DFT results

Sc4FeAl3 (Im-3m, no. 229) by DFT-r2SCAN -> crystallographic density Dx 3.52 g/cm^3, energy above the lowest-energy combination of other phases 49 meV per atom, cohesion energy 4.29 eV atom⁻¹, DOS at EF 0.46 per eV per atom